crystal  space group  method  result
LaTiO3Br  C2/m  r2SCAN  effective electron mass in the b direction 3.8 mₑ; electron effective mass along a direction 2° from [100] 24 mₑ
Sr5In2As  No. 140  r2SCAN  ⟨q_Bader⟩(Sr) 1.22 e; ⟨q_Bader⟩(In) -1.81 e; ⟨q_Bader⟩(As) -2.20 e
K3Sm(PO4)2  No. 11  r2SCAN  bulk modulus divided by modulus of rigidity 1.97; speed of longitudinal sound waves 5.09 km s⁻¹; vt 2.80 km s⁻¹; vm 3.12 km s⁻¹; ΘD 384 K; κph,min 1.0 W m⁻¹ K⁻¹
Y5Cu2Bi  No. 140  r2SCAN  number of 4d electrons per yttrium atom in filled states 2.1; occupied Y 4d band center relative to the Fermi level -1.52 eV; number of 3d electrons per copper atom in filled states 9.7; occupied Cu 3d band center relative to the Fermi level -3.17 eV; number of 6s electrons per bismuth atom in filled states 1.6; occupied Bi 6s band center relative to the Fermi level -11.36 eV
Fr4CdBi2  No. 166  HSE06  theoretical Eg^dir 0.85 eV; theoretical band gap including spin-orbit coupling 0.34 eV; theoretical spin-orbit-corrected direct band-gap energy 0.34 eV
AgCuNiF6  No. 163  HSE06  theoretical energy gap 1.18 eV
Y3Rh7P2  Cmmm  r2SCAN  B0 168 GPa
ZrAsO4  No. 8  r2SCAN  electron effective mass m* 1.20 mₑ